First-principles data

Formula & Symmetry & Theory & Lattice constant a [Å] \\
\hline
Zr$_{4}$Co$_{7}$Si$_{6}$ & Im$\bar{3}$m & r2SCAN meta-GGA & 7.693 \\